La2Pt4CuAs3 (space group P-4m2)
functional: r2SCAN
calculated band gap with spin-orbit coupling: 0.00 eV

La2In3Bi3 (space group Pmmm)
functional: HSE06
calculated band gap with spin-orbit coupling: 0.00 eV

ZrPdPtAu (space group I-4m2)
functional: r2SCAN
calculated band gap with spin-orbit coupling: 0.00 eV

MgPt4Al3 (space group Pmma)
functional: r2SCAN
calculated band gap with spin-orbit coupling: 0.00 eV

Y2AuSb4 (space group P-4m2)
functional: r2SCAN+rVV10
calculated band gap with spin-orbit coupling: 0.00 eV

TaNb2W3 (space group P4/mmm)
functional: r2SCAN
calculated band gap with spin-orbit coupling: 0.00 eV

CuCr2PuO8 (space group Cmmm)
functional: r2SCAN+U
calculated band gap with spin-orbit coupling: 0.00 eV

CaAu10Ga2 (space group Fmmm)
functional: r2SCAN
calculated band gap with spin-orbit coupling: 0.00 eV